Formula; Case; Theory; Remark; Result
gaseous SiF3(Me-amd); name: (N,N'-dimethylacetamidinato)trifluorosilane; ωB97X-D3(BJ); -; "shortest Si–F bond length (central atom to ligand) 1.603 angstrom; maximum centre-to-ligand Si–F distance 1.624 angstrom; shortest Si–N bond length (central atom to ligand) 1.788 angstrom; maximum centre-to-ligand Si–N distance 1.994 angstrom; smallest F–Si–F bond angle 98 deg; maximum F-Si-F angle 113 deg"
gaseous SiF3(NH3)⁻; singlet, in loosely held pieces, anion of: amminetrifluorosilicon; ωB97X-D3(BJ); -; "Si-F distance (min.) 1.680 angstrom; silicon–nitrogen distance 3.738 angstrom"
gaseous SiF3(SMe)⁻; doublet, in loosely held pieces, anion of: trifluoro(methanethiolato)silane; ωB97X-D3(BJ); -; "Si-F distance (min.) 1.621 angstrom; silicon–sulfur distance 1.986 angstrom"
gaseous SiF3(NH3); name: amminetrifluorosilicon; ωB97X-D3(BJ); -; "shortest Si–F bond length (central atom to ligand) 1.614 angstrom; maximum centre-to-ligand Si–F distance 1.619 angstrom; silicon–nitrogen distance 2.202 angstrom; smallest F–Si–F bond angle 101 deg; maximum F-Si-F angle 107 deg; narrowest F–Si–N angle 84 deg"
gaseous SiF4(NMe3)⁺; doublet, in loosely held pieces, cation of: tetrafluoro(trimethylamine)silicon; ωB97X-D3(BJ); -; "Si-F distance (min.) 1.561 angstrom; silicon–nitrogen distance 4.523 angstrom"
gaseous SiF3(Me-amd)⁻; doublet, anion of: (N,N'-dimethylacetamidinato)trifluorosilane; ωB97X-D3(BJ); the ion is at best metastable; "shortest Si–F bond length (central atom to ligand) 1.641 angstrom; maximum centre-to-ligand Si–F distance 1.678 angstrom; shortest Si–N bond length (central atom to ligand) 1.765 angstrom; maximum centre-to-ligand Si–N distance 1.853 angstrom; smallest F–Si–F bond angle 92 deg; maximum F-Si-F angle 107 deg"
gaseous SiF3I⁻; doublet, anion of: trifluoroiodosilane; ωB97X-D3(BJ); -; "shortest Si–F bond length (central atom to ligand) 1.626 angstrom; maximum centre-to-ligand Si–F distance 1.654 angstrom; silicon–iodine distance 2.806 angstrom; smallest F–Si–F bond angle 99 deg; maximum F-Si-F angle 103 deg; narrowest F–Si–I angle 96 deg"